Formula	Space group	Functional	Calculated bandgap energy [eV]
Bi2 O2 S1	I4/mmm, No. 139	PBEsol	0.73